DFT results

compound	system	theory	remark	shortest Mn-Mn distance [Å]	shortest Mn-Cu distance [Å]	Bader charge of the Mn solute [e]	expansion normal to the boundary, relative to the clean one [Å]	magnetic moment of the Mn solute [μB]
Mn at the Σ9 (114)[1-10] symmetric tilt boundary in face-centred cubic Cu	Cu-site substitution, solute areal density 3.69 nm⁻²	DFT (r2SCAN)	a lower structure may exist	2.53	2.64	0.57	0.09	3.93